Simulation summary

We ran HSE06 on r2SCAN geometries on an In atom (bonded to 5 O and 1 H; to 6 O without the defect; 2.17 Å from the defect) at an O vacancy holding one H (charge +1; as H on metal; the missing O was bonded to 4 In; nearest metals In at 2.2 Å, In at 2.2 Å, In at 2.4 Å, In at 2.6 Å and In at 3.6 Å) in a-InGaO (In:Ga = 2:1) (remark: such values missed their lab check, which had only other elements; a learned potential made the glass) and found that its indium-115 quadrupolar coupling C_Q is 275 MHz.

We ran r²SCAN on an In atom (bonded to 5 O; 3.98 Å from the defect) at an O vacancy holding one H (charge -1; as H on metal; the missing O was bonded to 1 In and 3 Zn; nearest metals Zn at 1.7 Å, Zn at 1.9 Å, In at 2.0 Å, Zn at 2.1 Å and Zn at 3.3 Å) in amorphous In-Ga-Zn-O (In:Ga:Zn = 3:1:2) (remark: such values missed their lab check, which had only other elements; a learned potential made the glass; it may ionize in a larger cell; metals trap two of the electrons, and in HSE06 such forms are almost never as stable as charge +1) and found that its indium-115 quadrupolar coupling C_Q is 254 MHz and its quadrupolar asymmetry parameter ηQ is 0.23.

We ran LAK on r2SCAN geometries on an In atom (bonded to 6 O; 2.52 Å from the defect) at interstitial H (charge -1; as a hydroxyl; nearest metals Zn at 2.2 Å, Zn at 2.4 Å, In at 2.5 Å, Zn at 2.7 Å and In at 2.7 Å) in amorphous In-Ga-Zn oxide (In:Ga:Zn = 5:1:6) (remark: such values missed their lab check, which had only other elements; a learned potential made the glass; it may ionize in a larger cell; metals trap two of the electrons, and in HSE06 such forms are almost never as stable as charge +1) and found that its indium-115 quadrupolar coupling C_Q is 156 MHz.

We ran LAK on r2SCAN geometries on an In atom (bonded to 4 O; to 5 O without the defect; 2.22 Å from the defect) at an O vacancy (charge 0; the missing O was bonded to 2 In and 1 Ga; nearest metals Ga at 1.5 Å, In at 1.7 Å, In at 2.2 Å, Ga at 3.3 Å and Ga at 3.5 Å) in amorphous In-Ga-Zn oxide (In:Ga:Zn = 1:1:2) (remark: such values missed their lab check, which had only other elements; a learned potential made the glass) and found that its indium-115 quadrupolar coupling C_Q is 242 MHz.

When an In atom (bonded to 6 O; 3.48 Å from the defect) at interstitial H (charge -1; as H on metal; nearest metals In at 1.8 Å, In at 2.0 Å, In at 3.1 Å, In at 3.2 Å and In at 3.2 Å) in amorphous In2O3 is calculated with r²SCAN (remark: such values missed their lab check, which had only other elements; a learned potential made the glass; usually not the lowest form at this charge), the indium-115 quadrupolar coupling C_Q is 167 MHz and the quadrupolar asymmetry parameter ηQ is 0.40.

We ran r²SCAN on an In atom (bonded to 5 O and 1 H; to 5 O without the defect; 1.91 Å from the defect) at an O vacancy holding two H (charge 0; as two H on metals; the missing O was bonded to 1 Ga and 3 Zn; nearest metals Ga at 1.6 Å, Zn at 2.1 Å, Zn at 2.2 Å, Zn at 2.7 Å and Zn at 3.4 Å) in amorphous In-Ga-Zn-O (In:Ga:Zn = 1:3:6) (remark: such values missed their lab check, which had only other elements; a learned potential made the glass; the sign means little, as η is near 1) and found that its indium-115 quadrupolar coupling C_Q is 119 MHz and its quadrupolar asymmetry parameter ηQ is 0.98.

When an In atom (bonded to 6 O; 3.74 Å from the defect) at an O vacancy holding one H (charge -1; as H on metal; the missing O was bonded to 4 In; nearest metals In at 2.2 Å, In at 2.3 Å, In at 2.5 Å, In at 2.6 Å and Ga at 3.5 Å) in amorphous In-Ga-Zn-O (In:Ga:Zn = 3:1:1) is calculated with r²SCAN (remark: such values missed their lab check, which had only other elements; a learned potential made the glass; it may ionize in a larger cell; metals trap two of the electrons, and in HSE06 such forms are almost never as stable as charge +1), the indium-115 quadrupolar coupling C_Q is 167 MHz and the quadrupolar asymmetry parameter ηQ is 0.89.

We ran HSE06 on r2SCAN geometries on an In atom (neighbours O at 2.03, 2.09 and 2.10 Å; H at 1.72 Å; nearest metal In at 3.16 Å; 1.72 Å from the defect) at an O vacancy holding two H (charge 0; as two H on metals; the missing O was bonded to 2 In and 1 Ga; nearest metals Ga at 1.8 Å, In at 2.1 Å, In at 2.5 Å, Ga at 3.0 Å and Zn at 3.0 Å) in amorphous In-Ga-Zn oxide (In:Ga:Zn = 2:3:1) (remark: such values missed their lab check, which had only other elements; a learned potential made the glass) and found that its indium-115 quadrupolar coupling C_Q is -323 MHz and its quadrupolar asymmetry parameter ηQ is 0.54.

We ran LAK on r2SCAN geometries on an In atom (bonded to 5 O; 3.18 Å from the defect) at interstitial H (charge -1; as H on metal; nearest metals In at 1.9 Å, In at 1.9 Å, In at 3.2 Å, In at 3.2 Å and In at 3.5 Å) in a-InZnO (In:Zn = 5:1) (remark: such values missed their lab check, which had only other elements; a learned potential made the glass; usually not the lowest form at this charge; includes a lasting rearrangement of the glass) and found that its indium-115 quadrupolar coupling C_Q is 190 MHz.

When an In atom (bonded to 6 O; 3.79 Å from the defect) at interstitial H (charge +1; as a hydroxyl; nearest metals Ga at 2.5 Å, In at 2.6 Å, In at 2.7 Å, In at 2.8 Å and In at 2.8 Å) in amorphous In-Ga-Zn-O (In:Ga:Zn = 3:2:1) is calculated with LAK on r2SCAN geometries (remark: such values missed their lab check, which had only other elements; a learned potential made the glass), the indium-115 quadrupolar coupling C_Q is 167 MHz.

We ran LAK on r2SCAN geometries on an In atom (bonded to 5 O at 2.04 to 2.30 Å) in a-InGaO (In:Ga = 3:1) (melt-quench model no. 8, without defects) (remark: such values missed their lab check, which had only other elements; a learned potential made the glass) and found that its indium-115 quadrupolar coupling C_Q is -314 MHz.

We ran r²SCAN on an In atom (with a share of the trapped electrons; neighbours O at 2.11, 2.19 and 2.24 Å; nearest metal Ga at 2.62 Å; 1.77 Å from the defect) at an O vacancy holding one H (charge -1; as H on metal; the missing O was bonded to 2 In and 1 Ga; nearest metals Ga at 1.5 Å, In at 1.8 Å, In at 2.3 Å, Ga at 3.0 Å and Ga at 3.3 Å) in a-InGaO (In:Ga = 1:1) (remark: such values missed their lab check, which had only other elements; a learned potential made the glass; it may ionize in a larger cell; metals trap two of the electrons, and in HSE06 such forms are almost never as stable as charge +1) and found that its indium-115 quadrupolar coupling C_Q is -323 MHz and its quadrupolar asymmetry parameter ηQ is 0.41.

When an In atom (with a share of the trapped electrons; neighbours O at 2.14, 2.16, 2.29 and 2.41 Å; nearest metal Ga at 2.66 Å; 1.81 Å from the defect) at an O vacancy (charge 0; the missing O was bonded to 1 In and 2 Ga; nearest metals In at 1.8 Å, Ga at 1.8 Å, Ga at 3.0 Å, Ga at 3.1 Å and Ga at 3.5 Å) in amorphous In-Ga oxide (In:Ga = 1:5) is calculated with LAK on r2SCAN geometries (remark: such values missed their lab check, which had only other elements; a learned potential made the glass), the indium-115 quadrupolar coupling C_Q is -312 MHz and the quadrupolar asymmetry parameter ηQ is 0.33.

We ran r2SCAN with semicore states on an In atom (bonded to 5 O at 2.09 to 2.18 Å) in amorphous In-Ga-Zn oxide (In:Ga:Zn = 4:1:1) (defect-free, quenched sample 5) (remark: such values missed their lab check, which had only other elements; a learned potential made the glass) and found that its indium-115 quadrupolar coupling C_Q is 294 MHz.

When an In atom (bonded to 6 O; 3.78 Å from the defect) at an O vacancy (charge +2; the missing O was bonded to 2 In and 2 Zn; nearest metals Zn at 2.1 Å, In at 2.3 Å, In at 2.3 Å, Zn at 2.4 Å and Zn at 3.5 Å) in amorphous In-Ga-Zn-O (In:Ga:Zn = 2:1:3) is calculated with LAK on r2SCAN geometries (remark: such values missed their lab check, which had only other elements; a learned potential made the glass), the indium-115 quadrupolar coupling C_Q is 357 MHz.

We ran LAK on r2SCAN geometries on an In atom (bonded to 5 O; to 6 O without the defect; 3.81 Å from the defect) at an O vacancy (charge +2; the missing O was bonded to 1 In and 2 Ga; nearest metals Ga at 2.0 Å, Ga at 2.3 Å, In at 2.5 Å, Ga at 2.9 Å and Ga at 3.1 Å) in a-InGaO (In:Ga = 1:2) (remark: such values missed their lab check, which had only other elements; a learned potential made the glass; the sign means little, as η is near 1) and found that its indium-115 quadrupolar coupling C_Q is -267 MHz.

When an In atom (bonded to 5 O at 2.04 to 2.25 Å) in a-InZnO (In:Zn = 2:1) (melt-quench model no. 8, without defects) is calculated with LAK on r2SCAN geometries (remark: such values missed their lab check, which had only other elements; a learned potential made the glass), the indium-115 quadrupolar coupling C_Q is 215 MHz.

We ran LAK on r2SCAN geometries on an In atom (bonded to 5 O; 3.10 Å from the defect) at an O vacancy with one H 2.4 Å away (charge -1; as H on metal; the missing O was bonded to 2 In and 2 Zn; the metals nearest to the vacant site are In at 1.8 Å, Zn at 2.2 Å, In at 2.4 Å, Zn at 2.4 Å and Zn at 3.5 Å) in a-InZnO (In:Zn = 1:2) (remark: such values missed their lab check, which had only other elements; a learned potential made the glass; it may ionize in a larger cell; metals trap two of the electrons, and in HSE06 such forms are almost never as stable as charge +1) and found that its indium-115 quadrupolar coupling C_Q is -147 MHz.

We ran r2SCAN with semicore states on an In atom (bonded to 5 O at 2.07 to 2.22 Å) in amorphous In-Ga-Zn-O (In:Ga:Zn = 2:1:1) (melt-quench model no. 8, without defects) (remark: such values missed their lab check, which had only other elements; a learned potential made the glass) and found that its indium-115 quadrupolar coupling C_Q is 183 MHz.

We ran LAK on r2SCAN geometries on an In atom (bonded to 5 O; 3.67 Å from the defect) at interstitial H (charge -1; as H on metal; nearest metals In at 1.8 Å, Ga at 2.3 Å, In at 2.9 Å, In at 2.9 Å and In at 3.7 Å) in amorphous In-Ga-Zn oxide (In:Ga:Zn = 10:1:1) (remark: such values missed their lab check, which had only other elements; a learned potential made the glass; usually not the lowest form at this charge; the sign means little, as η is near 1) and found that its indium-115 quadrupolar coupling C_Q is 134 MHz.

When an In atom (bonded to 5 O; 2.65 Å from the defect) at interstitial H (charge -1; as a hydroxyl; nearest metals Zn at 2.4 Å, Ga at 2.4 Å, In at 2.7 Å, Zn at 2.8 Å and Zn at 2.8 Å) in amorphous In-Ga-Zn oxide (In:Ga:Zn = 1:3:2) is calculated with r²SCAN (remark: such values missed their lab check, which had only other elements; a learned potential made the glass; metals trap two of the electrons, and in HSE06 such forms are almost never as stable as charge +1), the indium-115 quadrupolar coupling C_Q is -271 MHz and the quadrupolar asymmetry parameter ηQ is 0.17.

We ran HSE06 on r2SCAN geometries on an In atom (bonded to 6 O; 3.93 Å from the defect) at an O vacancy (charge +2; the missing O was bonded to 1 In and 2 Zn; nearest metals Zn at 2.0 Å, In at 2.1 Å, Zn at 2.4 Å, Zn at 3.4 Å and Zn at 3.4 Å) in amorphous In-Zn oxide (In:Zn = 1:1) (remark: such values missed their lab check, which had only other elements; a learned potential made the glass; includes a lasting rearrangement of the glass; the sign means little, as η is near 1) and found that its indium-115 quadrupolar coupling C_Q is -122 MHz.

When an In atom (bonded to 4 O at 2.00 to 2.10 Å) (the lower in coupling of 2 such) in amorphous In-Ga-Zn-O (In:Ga:Zn = 2:1:2) (melt-quench model no. 6, without defects) is calculated with LAK on r2SCAN geometries (remark: such values missed their lab check, which had only other elements; a learned potential made the glass), the indium-115 quadrupolar coupling C_Q is -241 MHz.

We ran r²SCAN on an In atom (bonded to 5 O; to 6 O without the defect; 2.60 Å from the defect) at an O vacancy (charge 0; the missing O was bonded to 3 In and 1 Ga; nearest metals Ga at 1.6 Å, In at 1.8 Å, In at 2.6 Å, In at 2.7 Å and Ga at 3.2 Å) in amorphous In-Ga-Zn-O (In:Ga:Zn = 1:4:1) (remark: such values missed their lab check, which had only other elements; a learned potential made the glass) and found that its indium-115 quadrupolar coupling C_Q is 204 MHz and its quadrupolar asymmetry parameter ηQ is 0.60.